DFT results

Crystal; Symmetry; Case; Theory; Remark; Result
ZrI2; -; substitutional S impurity at the I site (S_I) (site 1 of 2) in a sheet, 1 in 24; r²SCAN; doubtful; EA 3.8 eV
Au8Al; I4/mmm; -; PBEsol+D3(BJ); -; near-Fermi-level density of states (DOS, window half-width ≈ 0.4 eV) 0.295 states/eV per atom